Calculated properties

r2SCAN on HSE06 geometries predicts that substitutional In (In<sub>Si</sub>) in c-elemental silicon (charge 0, spin 1/2, about Cs symmetry, nucleus: Si with 3 Si at 2.33 Å and 1 In at 2.60 Å, with the most spin) (remark: the cell is far too small for this state) has a Voronoi spin population of the atom of 0.117 electrons.
HSE06-D3(BJ)//r2SCAN+rVV10 predicts that the reaction SnH3* → SnH* + H2(g) (elimination from an adsorbed fragment; the group's H leaves with one of its own H atoms) at the two atoms of one dimer (Ge-SnH3 and Ge-H) on H-terminated Ge(001)-(2×1) except at the reaction site (2.56 nm² supercell) (remark: not checked against measurements; a higher saddle may lie on the way; a lower path may exist; the surface rearranged as it relaxed) has an activation energy barrier (E<sub>a</sub>) of 1.45 eV and a reverse barrier from the adsorbed products of 0.92 eV.
DFT-r2SCAN gives Ta solute at the (10-12)[1-210] STGB in hcp Ru (on Ru sites, solute coverage 1.46 atoms/nm²) a closest Ta-Ru approach of 2.60 Å, a net Bader charge of the Ta solute atom of 1.41 e and a Δδ<sub>n</sub> (normal expansion, relative to clean GB) of 0.03 Å.
PBE0-D3(BJ)//ωB97X-D3(BJ) predicts that the reaction C<sub>2</sub>H<sub>5</sub>(g) → CH<sub>3</sub>(g) + CH<sub>2</sub>(g) (parent molecule: ethyl radical) (remark: not checked against measurements) has a BDE at 0 K of 4.25 eV.
B2GP-PLYP-D3(BJ)//ωB97X-D3(BJ) predicts that the gas-phase electron-impact dissociative ionization e + ZnCl<sub>2</sub>(NH<sub>3</sub>) → ZnCl<sub>2</sub>⁺ + NH<sub>3</sub> + 2e (remark: not checked against measurements) has a thermodynamic threshold energy at 0 K of 12.55 eV.
PBE0-D3(BJ)/SMD//B3LYP-D4 gives the aqueous cleavage of the Si-N bond of SiF-NH at a corner of the cage Si4(NH)6, whose other corners bear H (a cluster model of silicon nitride) by acid hydrolysis with H3O⁺ (3 additional explicit H₂O, etchant at 1 mol L⁻¹, associative reaction path) (remark: this method missed its lab check; ωB97M-V's Si-N barriers are far below those from measured etch rates) an effective activation Gibbs energy at 25 °C (maximum rise above the lowest preceding minimum, reactants included) of 20.4 kJ mol⁻¹ and a log10 of the reaction rate per bond in 1/s from the Eyring equation at 25 °C with 1 M etchant of 9.2.
DFT-r2SCAN predicts that an O atom (bonded to 2 Ga and 1 Zn; 3.85 Å from the defect) at an O vacancy holding one H (charge +1; as H on metal; the missing O was bonded to 1 In, 1 Ga and 1 Zn; nearest metals Zn at 1.8 Å, In at 2.2 Å, Ga at 2.7 Å, Zn at 3.3 Å and Zn at 3.7 Å) in amorphous 1:3:2 indium-gallium-zinc oxide (remark: not checked against measurements; a learned potential made the glass; without the cell's charged background, about 0.2 eV higher per unit of positive charge; with the core hole its sign may differ) has an O 1s BE shift (initial state only) vs. mean O BE of the defect-free film of 0.18 eV and an initial-state O 1s core-level binding energy shift relative to the same atom in the defect-free structure of -0.04 eV.
rev-vdW-DF2 on r2SCAN+rVV10 geometries gives one H2 molecule in densified a-SiO<sub>2</sub> (min.-energy site, 1 cell, d(center–nearest atom) = 2.64 Å in pristine glass, min. contact d(H···O) = 2.47 Å) (remark: not checked against measurements; the glass is a bond-switching model) a solution energy (relative to the free gas, negative if bound) of -0.02 eV.
r2SCAN on HSE06 geometries predicts that an Al substitutional on Ti (Al<sub>Ti</sub>) in anatase titanium(IV) oxide (charge 0, spin 1/2, about Cs symmetry, nucleus: O with 2 Ti at 1.88 to 2.00 Å and 1 Al at 1.89 Å, 2.65 Å from the atom with the most spin, mean of 2 alike) (remark: a lower, rearranged state exists; in a test radical the isotropic part was over 25% off the all-electron value) has an isotropic ¹⁷O HFCC of -11.2 MHz and an electron–nuclear dipolar coupling constant T for ¹⁷O (A∥ = A<sub>iso</sub> + 2T) of -8.17 MHz.
DFT-r2SCAN predicts that hexagonal SiC (4H, P6₃mc) containing 7.6×10²⁰ B atoms/cm³ in place of 1.56% of the Si atoms (periodic supercell, dopant charge state q = 0, h site next to 4 C, undoped r2SCAN cell parameters, site point group 3m, SOC not included) (remark: the same calculation in HSE06 missed its lab check; another form is close in energy, and other methods may prefer it) has an optical effective mass m*<sub>opt</sub> (undoped host, rigid bands, same hole concentration) of 1.10 m₀ and an unscreened plasmon energy of the undoped host at matched hole density in the rigid-band approximation (RBA) of 0.972 eV.
DFT-r2SCAN predicts that hydrogen interstitial defect in a-Ga-Zn-O, Ga/Zn = 2/1 (mean value over samples) (remark: a learned potential made the glass; the activation energy is too high, to judge by measurements) has a long-range diffusion barrier relative to the most stable site, q = +1 of 1.28 eV.
harmonic transition-state theory on r2SCAN+rVV10//rev-vdW-DF2 predicts that Rh(C2H5)Cl2(a) → RhCl2(a) + C2H5(a), RhAl(110), Al/Rh termination (remark: the same calculation in rev-vdW-DF2 missed its lab check on barriers) has a 200 °C forward rate constant, log10(k/s⁻¹) of 4.9, a 300 °C forward rate constant, log10(k/s⁻¹) of 6.2, a 400 °C forward rate constant, log10(k/s⁻¹) of 7.2 and a log10 of the reverse rate constant in s⁻¹ at 300 °C, per site at unit coverages of 5.2.
r2SCAN+rVV10 predicts that a free-standing (101) slab of tetragonal (P42/nmc) HfO<sub>2</sub> with 6 cation layers (indexed on a 3.6 × 3.6 × 5.2 Å cell, bare, doped with 1 Si for Hf per 45 Å² cell, dopants in the outermost cation layer) (remark: this method missed its lab check; the doped film is only metastable) has a seg. energy vs. mid-slab position (negative = favourable) of -0.116 eV per Si.
r2SCAN+rVV10 predicts that an unsupported (110) nanosheet of 10 cation layers taken from cubic rock-salt MgO (Fm-3m) (2×2 cell, with 1 × (3 O replaced by 2 N) on each face per 50 Å² cell) (remark: not checked against measurements) has a mean d(M–N_6c) at the surface of 2.12 Å, an average Bader charge of 6-fold coordinated surface N of -2.33 e, a mean d(M–O_3c) at the surface of 2.04 Å, an average Bader charge of 3-fold coordinated surface O of -1.66 e, a mean d(M–O_4c) at the surface of 1.99 Å and an average Bader charge of 4-fold coordinated surface O of -1.64 e.
HSE06 on r2SCAN geometries gives an In atom (bonded to 5 O at 2.05 to 2.24 Å) in amorphous oxide of In and Ga in the atomic ratio 3:1 (defect-free, melt-quenched sample 2) (remark: such values missed their lab check, which had only other elements; a learned potential made the glass) an indium-115 quadrupolar coupling C_Q of -228 MHz.
transition-state theory on r2SCAN+rVV10 predicts that a stepped W(110) surface with a single Ta adatom at a close-packed step (remark: this method missed its lab check on barriers; the slab's magnetism may be an artefact) has a step-down hop rate per path at 25 °C of 1.2e-24 s⁻¹, a step-down hop rate per path at 100 °C of 2.5e-17 s⁻¹, a step-down hop rate per path at 250 °C of 5.3e-09 s⁻¹ and a step-down hop rate per path at 400 °C of 0.00022 s⁻¹.
r2SCAN+rVV10 gives a neutral N atom on Si's site in H/Si(001)-(2×1) surface (cell area 2.36 nm²) (remark: includes a rearrangement of the surface; its k-points omit Γ, so the gap may be too wide) a highest occupied level of the slab (with N in the third atomic layer (under a dimer row), relative to vacuum) of -4.90 eV, a lowest unoccupied level of the slab (with N in the third atomic layer (under a dimer row), relative to vacuum) of -3.82 eV, a highest occupied level of the slab (with N in the fourth atomic layer (between the dimer rows), relative to vacuum) of -4.93 eV and a lowest unoccupied level of the slab (with N in the fourth atomic layer (between the dimer rows), relative to vacuum) of -3.95 eV.
PBEsol on rescaled r2SCAN geometries predicts that a substrate-free layer, 0.75 nm thick, parallel to the (101) plane of copper dialuminide (CuAl<sub>2</sub>) (I4/mcm, tetragonal) (12-atomic-layer slab, both surfaces Al-terminated, unrelaxed spacing of 0.34 Å to the subsurface Cu layer, ordered H adlayer (4.3 atoms/nm²) on the top surface, T = 300 K, transport along [010]) (remark: not checked against measurements) has a conductance per unit width in the ballistic limit (Fermi energy shifted by -0.2 eV) of 5.45 G₀/nm, a conductance per unit width in the ballistic limit (Fermi energy shifted by -0.1 eV) of 4.74 G₀/nm, a conductance per unit width in the ballistic limit (Fermi energy shifted by +0.1 eV) of 5.51 G₀/nm and a conductance per unit width in the ballistic limit (Fermi energy shifted by +0.2 eV) of 5.52 G₀/nm.
HSE06 on r2SCAN geometries gives an H atom (of a hydroxyl; nearest O at 1.030 and 1.49 Å; its O has Zn at 1.95 Å (which has 4 O), Zn at 1.98 Å (4 O), In at 2.28 Å (4 O)) at interstitial H (charge -1; as a hydroxyl; nearest metals Zn at 2.3 Å, Zn at 2.3 Å, Zn at 2.4 Å, Zn at 2.5 Å and Zn at 2.7 Å) in amorphous oxide of In and Zn in the atomic ratio 1:3 (remark: such values missed their lab check, which had only other elements; a learned potential made the glass; it may ionize in a larger cell; metals trap two of the electrons, and in HSE06 such forms are almost never as stable as charge +1; includes a lasting rearrangement of the glass) a NQCC C_Q for ²H of 0.132 MHz and an asymmetry η<sub>Q</sub> of the quadrupole coupling tensor of 0.10.
r2SCAN + Kubo-Greenwood on PBEsol geometries gives randomly placed Al atoms on W sites in Al5W (P6322) (6.2 per 100 lattice sites, or 38% of the W sites, atoms at rest, averaged over directions) (remark: not checked against measurements) a residual resistivity ρ<sub>0</sub> of 93.8 micro-ohm cm and a residual resistivity per unit defect concentration of 15 μΩ cm per % of sites.
r2SCAN+rVV10//PBE0-D3(BJ) gives the gas-phase reaction AlCl2F → AlCl2 + F (remark: not checked against measurements) a ΔH<sub>rxn</sub> at 298 K of 632.5 kJ mol⁻¹.
TASK on r2SCAN geometries gives 4H-SiC (P63mc) with Sb on 0.781% of the Si sites (3.8×10²⁰ cm⁻³) (periodic array of neutral dopants, site beside 4 C (hexagonal), at the undoped r2SCAN lattice, site symmetry 3m, no spin-orbit coupling) (remark: the same calculation in HSE06 missed its lab check; another form is close in energy, and other methods may prefer it) a theoretical bandgap shift of the undoped host with the same number of added electrons and a uniform compensating background of -0.010 eV, an optical mass m<sub>opt</sub> with the donors replaced by host atoms and jellium at the same free-electron count of 0.390 m₀ and an unscreened Drude plasma energy with the dopants replaced by jellium at the same free-electron density of 1.16 eV.
a collision-limit estimate on ωB97M-V//PBE0-D3(BJ) gives the gas-phase reaction Ag(hfac)(C2H4) → Ag(hfac) + C2H4 (hfac: hexafluoroacetylacetonato) (remark: not checked against measurements) an upper bound on log10(k∞/s⁻¹) at 200 °C of 6.9, an upper bound on log10(k∞/s⁻¹) at 300 °C of 8.8 and an upper bound on log10(k∞/s⁻¹) at 400 °C of 10.2.
DFT-HSE06 gives interstitial N in C (Fd-3m) (in its lowest form at each charge) a (+1/0) level relative to the valence band maximum of 0.71 eV, a dε(+1/0)/dP, referenced to the VBM of 0 meV/GPa and a d(E<sub>C</sub> − E<sub>T</sub>)/dp, +1/0 level of 5 meV/GPa.